Crystal & Space group & Case & Method & Remark & Result & experiment \\
\hline
CdGeI4 & No. 12 & - & LDA & - & V/N 33.6 Å3/atom & - \\
Zn2BaO3 & No. 71 & - & LDA & without LO-TO splitting & ω_max(Γ) 580 cm-1 & - \\
La2SbSe & Imma & - & PBEsol & - & D_calc 6.512 g/cm^3; mean distance to the closest neighbouring atom 3.100 angstrom; lattice parameter along the a axis 8.853 angstrom; unit cell dimension b 12.50 angstrom; cell length c 8.822 angstrom & - \\
Cu2BaO2 & No. 141 & biaxially strained by +3% in the (110) plane & HSE06 & - & calculated E_gap 2.89 eV & - \\
UYO4 & No. 123 & - & PBEsol & doubtful & density of states N(E) averaged over approximately EF ± 0.2 eV 0.805 states/eV per atom; spin polarization near EF 97.10 % & - \\
Mn2GeBr6 & No. 12 & - & rVV10 & - & incompressibility 23 GPa & - \\
BeGePSb & Cc & - & SCAN & - & hole conductivity effective mass (directional harmonic mean) 0.165 m_e & - \\
TaCaNO2 & No. 123 & - & PBEsol & - & lowest zone-centre optic mode frequency (negative when imaginary) -288.4 cm-1 & - \\
graphite (C) & No. 194 & ε_[1-100] = -0.75%, uniaxial & r²SCAN+rVV10 & - & lattice parameter along the a axis 2.444 angstrom; cell length c 6.645 angstrom; D_calc 2.310 g/cm^3; mean distance to the closest neighbouring atom 1.410 angstrom; min. C–1NN distance 1.410 angstrom; largest C–ligand distance in the first coordination shell 1.417 angstrom & unstrained C (graphite, P63/mmc): a = 2.456, c = 6.706 Å; unstrained C (lonsdaleite, P63/mmc): density 3.51 g/cm³ \\
NiRbCsBr5 & No. 44 & - & HSE06 & - & formation energy from the elements -1.30 eV per atom & - \\
Be2HgMgCd4Te8 & No. 44 & [001], [010] shear strain component = +1.2% & HSE06 & - & me* 0.13 m_e & - \\
Pd6Mg2B & No. 225 & ε_[110] = +3%, uniaxial & MS-PBEl & - & density of states N(E) averaged over approximately EF ± 0.2 eV 0.398 states/eV per atom; energy relative to the unstrained structure 5.866 meV atom⁻¹; axial stress under uniaxial loading (tensile positive) 4.108 GPa & - \\
CoMnF6 & No. 148 & - & r2SCAN & not the ground state & calculated E_gap 0.82 eV & - \\
CuC2N3 & Cmcm & - & HSE06+D3(BJ) & - & calculated E_gap 3.42 eV & - \\
CoSc2Mg2 & No. 139 & external pressure of 4 GPa & LDA & - & magnetic moment per atom 0.07 Bohr magnetons per atom & - \\
MoZrSe4 & No. 10 & - & rev-vdW-DF2 & - & V/N 22.0 Å3/atom & - \\
Cs2SrSnGeTe4 & Cm & - & SevenNet-0 (machine-learned potential) & - & incompressibility 13 GPa & - \\
Ni7Ge & P-6m2 & +3.6% biaxial strain in the (0001) plane & PBEsol & - & lattice parameter along the a axis 5.116 angstrom; cell length c 3.931 angstrom; D_calc 9.008 g/cm^3; mean distance to the closest neighbouring atom 2.455 angstrom; min. Ge–1NN distance 2.473 angstrom; largest Ge–ligand distance in the first coordination shell 2.558 angstrom & - \\
CdGe4Se5 & I4/mmm & - & optPBE-vdW & - & calculated E_gap 0.00 eV & - \\
Hg4Cd2S3Se3 & No. 8 & biaxially strained by -0.8% in the (100) plane & WC & - & energy relative to the unstrained structure 0.394 meV atom⁻¹; avg. in-plane stress (+ = tension) -0.287 GPa & - \\
Al7PSb6 & No. 119 & - & PET-OMat-S (machine-learned potential) & - & lowest zone-centre optic mode frequency (negative when imaginary) 42.10 cm-1 & - \\
Fe4RuTi5 & No. 123 & - & PBEsol & - & V/N 12.7 Å3/atom & - \\
NaGaAsH & P63mc & - & HSE06 & - & V/N 18.6 Å3/atom & - \\
wurtzite ZnSe & No. 186 & ε_[11-20] = -1.5%, uniaxial & LDA & - & hole conductivity effective mass (directional harmonic mean) 0.251 m_e; energy relative to the unstrained structure 1.330 meV atom⁻¹; axial stress under uniaxial loading (tensile positive) -1.308 GPa & unstrained ZnSe (zincblende, F-43m): hole mass 0.6 m_e \\
LaDyNi4Ga2 & P-6m2 & - & PET-OMat-S (machine-learned potential) & - & incompressibility 89 GPa & - \\
MgAg2GeSe3Te & No. 8 & - & HSE06 & - & calculated Eg (direct) 0.947 eV & - \\
Zn3Cu2PdHf3 & No. 189 & - & MACE-MPA-0 (machine-learned potential) & - & formation energy from the elements -0.31 eV per atom & - \\
CH3Cl3Sn & Pnma & +3.6% shear strain between [001] and [010] & r²SCAN+D3(BJ) & doubtful & hole conductivity effective mass (directional harmonic mean) 1.427 m_e & - \\
Al5N3P2 & No. 139 & keeping the Al5N3As2 lattice & r2SCAN & - & calculated E_gap 0.00 eV & - \\
CoNi4Au3 & Cmmm & - & PET-OMat-S (machine-learned potential) & - & Voigt–Reuss–Hill shear modulus 56.20 GPa; polycrystalline Young's modulus (Hill) 151.9 GPa; Hill-averaged Poisson ratio 0.351; longitudinal wave velocity of the polycrystalline aggregate 4.243 km/s; transverse acoustic velocity vT in polycrystalline form 2.032 km/s; Debye temperature from elastic constants 285.8 K & - \\
Pt2TeSe6 & No. 162 & - & optB88-vdW & doubtful: it relaxed to a cell whose proportions differ from the given one's by over 8% & Voigt–Reuss–Hill shear modulus 16.86 GPa; polycrystalline Young's modulus (Hill) 43.19 GPa; elastic constant C11 104.6 GPa; elastic constant C12 36.71 GPa; elastic constant C13 27.38 GPa; elastic constant C33 20.88 GPa & - \\
Cu6Hf2TaAs6 & P-31m & +3% biaxial strain in the (11-20) plane & optPBE-vdW & - & V/N 17.9 Å3/atom & - \\